Formula, Symmetry, Case, Functional, Conduction-band effective mass [m_0]
ZnTiN2 (zinc titanium nitride), No. 122, carriers: electrons, "HSE06 with spin-orbit coupling where it matters, over all directions", 0.69